Simulation summary

We ran GFN1-xTB (tight binding) on Mo2TiS6 in Cm, no. 8 (-2% isotropic strain within the (100) plane) (remark: doubtful: the gap is so narrow that the bands may be crossed or inverted) and found that its calculated direct band gap is 0.165 eV.

We ran GGA-PBEsol on InMnGe in I4mm, no. 107 (at the lattice parameters of MnAlGe) and found that its calculated direct band gap is 0.405 eV.

We ran PBEsol+DMFT on In2Co2Ir2FeMn in I222, no. 23 and found that its largest persistent d-electron local moment in the paramagnet is 3.724 Bohr magnetons and its highest instantaneous on-site magnetic moment of the d electrons is 3.864 Bohr magnetons.

We ran PET-OMat-S (machine-learned potential) on In4NSb3 in I222, no. 23 (at a pressure of 2 GPa) and found that its volume is 24 Å³/atom.

We ran PET-OMat-S (machine-learned potential) on Ag8Sn in I4/mmm and found that its lowest zone-center optical phonon frequency (negative if imaginary) is 71.23 cm^-1.

We ran GGA-PBEsol on SnZrSr2O6 in Pmm2, no. 25 and found that its volume is 14 Å³/atom.

We ran PET-OMat-S (machine-learned potential) on V4Mn5Ti3Zr4 in I4mm, no. 107 and found that its volume is 15 Å³/atom.

When CsHgScF6 in P312 is calculated with HSE, the volume is 21 Å³/atom.

When Sn2Pd2AgNi in P3m1, no. 156 is calculated with RPA@r2SCAN (remark: doubtful: it includes the strain energy of another functional's geometry), the formation energy from the elements is -0.4 eV per atom.

We ran r²SCAN on GaVF3 in Pm-3m, no. 221 and found that its volume is 14 Å³/atom.

When Ge2S2SeTe in Cm, no. 8 (at a pressure of 1 GPa) is calculated with r2SCAN+D3(BJ), the electronic density of states near the Fermi level (within about 0.2 eV) is 0.302 states/eV per atom.

When Rh5ScSb in P4/mmm, no. 123 is calculated with MS-PBEl, the electronic density of states near the Fermi level (within about 0.2 eV) is 0.917 states/eV per atom.

We ran GGA-PBEsol on B2PAs in R3m, no. 160 (-2.4% isotropic strain within the (10-10) plane) and found that its c lattice constant is 15.73 Å, its theoretical density is 4.385 g cm⁻³, its average nearest-neighbor distance is 1.948 Å, its minimum first-shell distance around As is 2.002 Å, its longest As–neighbour distance in the first coordination sphere is 2.036 Å and its strain component in the direction normal to (10-10) is 0.791 %.

When Sb2O3 in P63mc, no. 186 (at a pressure of 8 GPa) is calculated with MS-B86bl, the conduction-band effective mass is 0.33 mₑ.

When Ni6RhMn in Fmmm, no. 69 is calculated with GAM (remark: doubtful: it includes the strain energy of another functional's geometry), the formation energy from the elements is 0.0 eV per atom.

When InAg6Cu2 in Immm, no. 71 is calculated with SevenNet-l3i5 (machine-learned potential), the lowest zone-center optical phonon frequency (negative if imaginary) is 63.66 cm^-1.

When cubic FeBaO3 is calculated with r2SCAN+SOC, the electronic density of states near the Fermi level (within about 0.2 eV) is 0.138 states/eV per atom, the maximum spin magnetic moment on a single atom is 3.453 Bohr magnetons and the largest single-atom μ_orb (magnitude) is 0.015 Bohr magnetons.

We ran GGA-PBEsol on Rh5VNb4 in P4/mmm, no. 123 (-0.75% isotropic strain within the (001) plane) (remark: doubtful) and found that its ΔE vs. the undeformed cell is 2.095 meV per atom.

When Cu5La in F-43m, no. 216 is calculated with vdW-DF-C09, the volume is 15 Å³/atom.

We ran r²SCAN on Al2ScY5O2 in Amm2, no. 38 and found that its electronic density of states near the Fermi level (within about 0.2 eV) is 0.705 states/eV per atom.

When Al2CoIr2VTi2 in I-4, no. 82 is calculated with r²SCAN, the theoretical density is 9.571 g cm⁻³, the average nearest-neighbor distance is 2.597 Å, the unit-cell edge length a is 6.023 Å and the c lattice constant is 12.32 Å.

When Al4In2P5Sb in P3m1, no. 156 (+1.5% isotropic strain within the (10-10) plane) is calculated with r²SCAN, the ΔE vs. the undeformed cell is 4.891 meV per atom and the average of the two in-plane principal stresses (tension taken as positive) is 2.197 GPa.

When Sn4Mn3PdY2 in P-4m2, no. 115 is calculated with GGA-PBEsol, the lowest zone-center optical phonon frequency (negative if imaginary) is 23.36 cm^-1.

When MnPd5 in Cmmm, no. 65 is calculated with GGA-PBEsol, the net spin moment is 0.8 μB per atom.

When MnSi in Pm-3m is calculated with r2SCAN-L, the electronic density of states near the Fermi level (within about 0.2 eV) is 1.010 states/eV per atom and the mean magnitude of the group velocity on the Fermi surface is 3.791 10⁵ m/s.

We ran GGA-PBEsol on Bi2Si3O9 in P63/m, no. 176 (at a pressure of 6 GPa) and found that its hole effective mass m_h* harmonically averaged over directions is 1.343 mₑ.

When C26H16Se2 in P21/c, no. 14 is calculated with r2SCAN+D3(BJ)+SOC, the calculated direct band gap is 2.294 eV.

We ran GGA-PBEsol on SnMn3STe3 in P3m1 and found that its theoretical density is 4.778 g cm⁻³, its average nearest-neighbor distance is 2.630 Å, its unit-cell edge length a is 4.588 Å, its c lattice constant is 13.31 Å and its average nearest-neighbor distance at the 4-coordinate Mn site is 2.709 Å.

When Ca2La2CuAgO8 in Amm2 (on the lattice of Ba2La2CuAgO8) is calculated with GGA-PBEsol, the calculated bandgap energy is 0.0 eV.

We ran HSE06+D3(BJ) on C8H18N2O4 in C2/m, no. 12 (at a pressure of 4 GPa) and found that its calculated direct band gap is 6.619 eV.

When Ga2IrBa in R-3m, no. 166 is calculated with LDA (remark: doubtful: it includes the strain energy of another functional's geometry), the formation energy from the elements is -0.5 eV per atom.

We ran GAM on Ga5RuU in P4/mmm, no. 123 (remark: not the ground state; doubtful) and found that its volume is 19 Å³/atom.